Computed values

According to r2SCAN, Zr2Pd9Ag (P4/mmm) has an E_f of -0.6 eV/atom.

At the r2SCAN level, CoInAs (Pmn21) shows an E_f of -0.1 eV/atom.

According to r2SCAN+rVV10, Tl2SrCeS4 (P2/m) has an E_f of -1.5 eV/atom.

According to r2SCAN, RbH3P2O6 (P-1) has an E_f of -1.8 eV/atom.

At the r2SCAN level, Fr2CdFe(CN)6 (Fm-3m) shows an E_f of -0.2 eV/atom.

At the r2SCAN+U level, Cu2Fe3Ti(PO4)6 (P1) shows an E_f of -2.2 eV/atom.

At the r2SCAN level, ZnIn2Sn (P4/mmm) shows an E_f of 0.1 eV/atom.

According to r2SCAN+rVV10, BaHfS3 (Pm-3m) has an E_f of -2.1 eV/atom.

At the r2SCAN+rVV10 level, Nb2NiS5 (Cmcm) shows an E_f of -1.0 eV/atom.

According to r2SCAN, Ba8AgGa2 (C2/m) has an E_f of -0.2 eV/atom.

According to r2SCAN+rVV10, K2SnAs2S6 (P-3) has an E_f of -0.7 eV/atom.

At the r2SCAN level, K6TeO6 (R-3) shows an E_f of -1.5 eV/atom.

At the r2SCAN level, Pd2Cu5Al (Pbam) shows an E_f of -0.3 eV/atom.

At the r2SCAN level, Ba3YAl2O8 (P2/c) shows an E_f of -3.2 eV/atom.

At the r2SCAN level, Ti6Bi2P (P-62m) shows an E_f of -0.6 eV/atom.

According to r2SCAN+U, Cs2AgPuCl6 (Fm-3m) has an E_f of -2.1 eV/atom.

At the r2SCAN level, Ba8Au3Si43 (R32) shows an E_f of -0.2 eV/atom.

According to r2SCAN, ZrNi2Pd (P4/mmm) has an E_f of -0.5 eV/atom.

According to r2SCAN+rVV10, PaIBr6 (C2/m) has an E_f of -1.2 eV/atom.

At the r2SCAN level, CaIn5 (Immm) shows an E_f of -0.3 eV/atom.

At the r2SCAN level, tetragonal double perovskite Sr2CdWO6 shows an E_f of -2.6 eV/atom.

At the r2SCAN level, YCuIn4 (Cmcm) shows an E_f of -0.3 eV/atom.

According to r2SCAN+U, Li4GeV2SiO10 (P-4m2) has an E_f of -2.5 eV/atom.

At the r2SCAN level, NiCu2Sn4 (C2/m) shows an E_f of 0.0 eV/atom.